DFT results

Calculations on antisite Hf on the Ti sublattice in hafnium titanium oxide HfTiO4 (P-1) (in the growth that favours it most) with r2SCAN with HSE06 band edges (remark: further charges may be stable) yield a ΔHf (EF = E_VBM + Eg/2) of 0.37 eV. With r²SCAN, we obtain for HfRuRhSn intermetallic (I-4m2) a mean Bader charge on hafnium atoms of 1.67 e, a mean Bader charge on ruthenium atoms of -1.00 e, a mean Bader charge on rhodium atoms of -1.02 e and a mean Bader charge on tin atoms of 0.35 e. With r²SCAN, we obtain for AgMnO2 (Cmcm) a TCW of -204 K. Calculations on the vanadium sulfide VS (P-6m2) with r²SCAN (remark: The state that began with all its spins parallel has moments of quite other sizes, and lies 8.7 meV per spin above this order in r2SCAN, which is far less than in the model. So its spins don't follow the model, and none of these values can be relied on) yield a TCW of 2.3 K.